Computed values

- Pm-3m LuPd(110) on Pm-3m TlBr(110): r2SCAN+rVV10 (remark: this method failed a lab check: work of separation) interface separation energy 1.03 J/m^2
- film of half-Heusler HoAuSn (110) on cubic BP (110): r2SCAN+rVV10 interface separation energy 1.85 J/m^2, d_min (film–substrate) 2.45 angstrom, interface dipole -1.21 eV
- film of cubic Fe (110) on cubic Rb₂Se (110): r2SCAN+rVV10 (remark: this method failed a lab check: work of separation) interface separation energy 1.09 J/m^2
- film of c-BN (100) on tetragonal Cu₂CdGeSe₄ (001): r2SCAN+rVV10 interface separation energy 0.613 J/m^2, d_min (film–substrate) 1.95 angstrom, interface dipole 0.0778 eV
- I4/mmm In(110) on I23 Bi12SiO20(100): r2SCAN+rVV10 (remark: this method failed a lab check: work of separation) interface separation energy 0.803 J/m^2
- film of hexagonal Pt₂Ge (101̄0) on hexagonal Pt₂Si₃ (0001): r2SCAN+rVV10 interface separation energy 3.01 J/m^2, d_min (film–substrate) 2.26 angstrom, ΔΦ (film relative to the substrate) 0.773 eV
- film of CaCu5-type YCo₅ (0001) on cubic GeTe (111): r2SCAN+rVV10 (remark: this method failed a lab check: work of separation) interface separation energy 2.71 J/m^2
- film of cubic CdS (110) on orthorhombic BaMgF₄ (010): r2SCAN+rVV10 interface separation energy 0.668 J/m^2, d_min (film–substrate) 2.38 angstrom, interface dipole 0.829 eV
- film of tetragonal Ca₄Sb₂O (001) on cubic SrTe (100): r2SCAN+rVV10 interface separation energy 0.991 J/m^2, d_min (film–substrate) 3.11 angstrom, interface dipole 0.180 eV
- film of monoclinic Cu₂SiSe₃ (010) on tetragonal BiOI (001): r2SCAN+rVV10 interface separation energy 0.234 J/m^2, d_min (film–substrate) 3.63 angstrom, interface dipole 0.0219 eV
- film of cubic BAs (111)B on InSe (0001) (P6₃/mmc): r2SCAN+rVV10 interface separation energy 0.235 J/m^2, d_min (film–substrate) 3.48 angstrom
- Im-3m Nb(110) on R-3m Ba3P2O8(0001): r2SCAN+rVV10 (remark: this method failed a lab check: work of separation) interface separation energy 0.616 J/m^2